First-principles data

| crystal | system | theory | remark | ΔE_seg (bulk Ir substitutional reference, negative = exothermic segregation) [eV] |
|---|---|---|---|---|
| Mg at the Σ5 (310)[001] symmetric tilt grain boundary in fcc Ir | substituting for Ir 0.6 Å from the boundary plane, one solute atom per 0.94 nm² | r2SCAN meta-GGA | this method missed its lab check | 0.29 |